{"compound": "O at an interstitial site in amorphous In-Zn oxide (In:Zn = 1:1 at. ratio)", "system": "at a site where it rests at charge 0 as a peroxide ion, with O bonded to Zn at 2.08 Å, In at 2.18 Å, and O bonded to Zn at 1.96 Å, In at 2.19 Å, Zn at 2.36 Å", "method": "HSE06 (relaxed in HSE06)", "remark": "a learned potential made the glass; not checked against measurements, and a related check on crystals missed; the RPA puts such levels lower in energy; one site in one model", "(0/2-) CTL below the CBM [eV]": 0.70}